{"formula": "orthorhombic germanium monosulfide", "sg": "No. 62", "case": "temperature: 300, carriers: holes, doping: 19", "xc": "r2SCAN", "ratio of the maximum p-type power factor along the best axis to the worst-axis power factor at the same carrier concentration (AMSET, 300 K)": 2.0, "dimensionless figure of merit at 300 K, optimized over hole concentration, for an assumed phonon thermal conductivity": 0.24, "deformation potential E_def of the valence band [eV]": 2.1, "electronic relative permittivity εel provided to AMSET": 10.6}